compound, symmetry, method, remark, Sn2Si4CGe5–Pb2Si4CGe5 mixing energy (R3 endmembers as reference) [meV per atom]
SnPbSi4CGe5, R3, HSE, doubtful: it includes the strain energy of another functional's geometry, 8.641